[r2SCAN+rVV10] orthorhombic diruthenium trisilicide: cohesion energy = 6.20 eV atom⁻¹